Calculated properties

| Crystal | Symmetry | Method | Result |
|---|---|---|---|
| PbTiO3 (lead titanium oxide) | #11 | r2SCAN | hole mass (at 14° from [10−1]) 1.6 m_e; hole mass (along b) 3.1 m_e; hole mass (at 19° from [101]) 4.1 m_e |
| intermetallic CaPd2Sn3 | #12 | r2SCAN | mean Bader charge (Ca) 1.44 e; mean Bader charge (Pd) -0.89 e; mean Bader charge (Sn) 0.11 e |
| C10H9Cl2N3Zn | #2 | r2SCAN+rVV10 | energy above hull 186 meV/atom; cohesive energy 4.89 eV/atom; density 1.87 g/cm³ |
| Cr2O3F | #74 | HSE06 | sizes of the largest moments within atomic spheres (Cr) 2.35 μB; sizes of the largest moments within atomic spheres (O) 0.17 μB |
| YBiF6 | Fm-3m | r2SCAN | theoretical least direct gap 6.04 eV; theoretical band gap with spin-orbit coupling 4.78 eV |
| Y(TeO3)Cl | #62 | r2SCAN | electrons per atom (filled shells, Y 4d) 1.2; band centre from the valence band top (filled shells, Y 4d) -2.45 eV; electrons per atom (filled shells, Te 5s) 1.3; band centre from the valence band top (filled shells, Te 5s) -7.51 eV; electrons per atom (filled shells, Te 5p) 1.9; band centre from the valence band top (filled shells, Te 5p) -3.67 eV |
| MgGa2Te4 (magnesium gallium telluride) | #111 | HSE06 | theoretical least direct gap 1.48 eV; theoretical band gap with spin-orbit coupling 1.21 eV; theoretical least direct gap with spin-orbit coupling 1.21 eV |
| La2WO6 (lanthanum tungsten oxide) | #19 | r2SCAN | electron mass (along a) 4.2 m_e; electron mass (along b) 20 m_e; electron mass (along c) 28 m_e |